Calculated properties

Task: estimate the r2SCAN+rVV10 result for La4SiAsTe2 (space group P2/m).
Answer: elastic stiffness C46 20.4 GPa

Q: What does r2SCAN give for CaTiPt2Al (space group I-4m2)?
A: The elastic stiffness C11 is 135 GPa, the elastic stiffness C12 is 101 GPa, the elastic stiffness C13 is 102 GPa, the elastic stiffness C33 is 188 GPa, the elastic stiffness C44 is 35.0 GPa and the elastic stiffness C66 is 51.5 GPa.